Simulation summary

## addition reaction MoO2F2 + H2O → MoO(OH)2F2 in the gas phase
transition-state theory with Eckart tunneling on PBE0-D3(BJ)//ωB97X-D3(BJ) results
remark: not checked against measurements; may be far slower at low pressure
log10 rate constant (cm3 molecule-1 s-1, 100 °C, high-P limit): -20.8
log10 rate constant (cm3 molecule-1 s-1, 200 °C, high-P limit): -19.4
log10 rate constant (cm3 molecule-1 s-1, 300 °C, high-P limit): -18.4
log10 rate constant (cm3 molecule-1 s-1, 400 °C, high-P limit): -17.7

## the gas-phase protolysis SiH3N(CH3)2 + CH3OH → SiH2(N(CH3)2)(OCH3) + H2
transition-state theory with Eckart tunneling on ωB97M-V//ωB97X-D3(BJ) results
remark: this method missed its lab check on rates
log10 rate constant (cm3 molecule-1 s-1, 100 °C, high-P limit): -30.2
log10 rate constant (cm3 molecule-1 s-1, 200 °C, high-P limit): -27.0
log10 rate constant (cm3 molecule-1 s-1, 300 °C, high-P limit): -24.9
log10 rate constant (cm3 molecule-1 s-1, 400 °C, high-P limit): -23.4

## gas-phase oxidative addition Rh(C2H4)Cp + NH3 → RhH(C2H4)(NH2)Cp
transition-state theory with Eckart tunneling on CCSD(T)//ωB97X-D3(BJ) results
remark: the same calculation in ωB97M-V missed its lab check on rates; may be far slower at low pressure; its basis overbinds saddles with such heavy atoms, so the barrier is probably too low
log10 rate constant (cm3 molecule-1 s-1, 100 °C, high-P limit): -16.4
log10 rate constant (cm3 molecule-1 s-1, 200 °C, high-P limit): -15.8
log10 rate constant (cm3 molecule-1 s-1, 300 °C, high-P limit): -15.4
log10 rate constant (cm3 molecule-1 s-1, 400 °C, high-P limit): -15.0

## homogeneous gas reaction in which SiH2I2 and BH3 swap ligands to yield SiH3I and BH2I
transition-state theory with Eckart tunneling on ωB97M-V//ωB97X-D3(BJ) results
remark: not checked against measurements
log10 rate constant (cm3 molecule-1 s-1, 100 °C, high-P limit): -19.9
log10 rate constant (cm3 molecule-1 s-1, 200 °C, high-P limit): -18.5
log10 rate constant (cm3 molecule-1 s-1, 300 °C, high-P limit): -17.6
log10 rate constant (cm3 molecule-1 s-1, 400 °C, high-P limit): -16.9